Simulation summary

crystal	system	theory	remark	result
D024 TiNi3	r2SCAN structure	LAK	-	product ρλ of resistivity and mean free path (constant mean free path, along a) 73.6 ×10⁻¹⁶ Ω m²; product ρλ of resistivity and mean free path (constant mean free path, along c) 39.4 ×10⁻¹⁶ Ω m²; product ρλ of resistivity and mean free path (constant mean free path, from the conductivity's mean over directions) 57.1 ×10⁻¹⁶ Ω m²
gas-phase dissociation Mo(NtBu)(NMe2)2 → Mo(NMe2)2 + NtBu	-	PBE0-D3(BJ)//ωB97X-D3(BJ)	not checked against measurements; a ground state's spin is unsure	bond dissociation energy at 0 K 4.34 eV
the first intermediate in the aqueous cleavage of the Si-O bond of Si(OH)2F-OSi(OH)3 (a cluster model of SiO2) by HF with H3PO4	3 further explicit waters, etchant at 1 mol/L, its parts already together, associative path; at this point: adduct	ωB97M-V/SMD//B3LYP-D4	-	Si-O Wiberg bond order (bond to the leaving group) 0.66; intrinsic atomic orbital charge on the central Si 1.96 e; intrinsic atomic orbital charge on the leaving O -1.02 e
α-cristobalite SiO2 (101) with silanol number αOH = 4.9 nm⁻² (single silanols)	Hf atom (in C12H14Hf; bonded to 10 C, and to O of the surface) of the adsorbed product of the step O-Hf(MeCp)2(OMe)* + H → O-Hf(MeCp)2* + MeOH (earlier: Hf(MeCp)2Me(OMe) binds at O-H and loses Me as CH4), coverage 0.61 per nm²	r²SCAN ΔSCF on r²SCAN+rVV10 geometries	its lab check passed, but had no case like this; its calibration, in a metal, may not carry over; the product may have lower forms; about the mean of a spin-split line; less sure for a transition metal in a compound	core-level Hf 4f7/2 binding energy (from the vacuum level of the adsorbate-free surface, calibrated to one measured line) 20.75 eV